Calculated properties

With DFT-PBE, we obtain for Cu3TaSe3S [R3m, #160] (+1% biaxial strain in the (11-20) plane) a theoretical band gap of 1.60 eV. Calculations on Sn3Ge4Si3 [Cm, #8] (+3% biaxial strain in the (11-20) plane) with revTPSS yield a theoretical band gap of 0.00 eV. With DFT-r2SCAN, we obtain for Hg4CdSeTe4 [I-4, #82] (on the lattice of Hg4ZnSeTe4) a theoretical band gap of 0.00 eV. With DFT-PBE, we obtain for InB2P3 [R3] (-1% biaxial strain in the (11-20) plane) a hole mass (harmonic mean over directions) of 0.339 m_e, an energy relative to the unstrained cell of 2.274 meV/atom and a mean in-plane stress, positive in tension of -2.127 GPa.